| Formula | Space group | System | Method | Remark | Result |
|---|---|---|---|---|---|
| Cd2ZnSeTe2 | P3m1 | -0.75% biaxial strain in the (0001) plane | PET-OMAD-S (machine-learned potential) | - | lowest optical phonon at the zone centre (negative if imaginary) 29.45 cm⁻¹ |
| hafnium monosilicide | No. 225 | - | PBEsol | doubtful | mean Fermi velocity 4.170 10⁵ m/s |
| Ni2GaSb | No. 31 | [001] axis strained uniaxially by +2.4% | PBEsol | - | density of states within about 0.2 eV of the Fermi level 0.339 states/eV per atom; energy relative to the unstrained cell 1.976 meV/atom; uniaxial stress, positive in tension 1.691 GPa |
| AlB2-type hafnium diboride | No. 191 | - | r2SCAN | - | density of states within about 0.2 eV of the Fermi level 0.097 states/eV per atom |
| SrCaHfIrO6 | No. 82 | - | PW91 | - | density of states within about 0.2 eV of the Fermi level 0.432 states/eV per atom; spin polarisation near the Fermi level -55.48 %; largest spin moment on one atom 0.546 μB |
| MnFePtNi5 | Amm2 | - | PBE | - | density of states within about 0.4 eV of the Fermi level 0.722 states/eV per atom; spin polarisation near the Fermi level -24.99 %; largest spin moment on one atom 3.630 μB |
| CdTeMoO6 | P-421m | -1% biaxial strain in the (001) plane | PBE+D3(BJ) | - | lowest optical phonon at the zone centre (negative if imaginary) 42.41 cm⁻¹ |
| AuAsS | No. 62 | - | MACE-MPA-0 (machine-learned potential) | doubtful: it relaxed to a cell whose proportions differ from the given one's by over 8% | bulk modulus 39 GPa |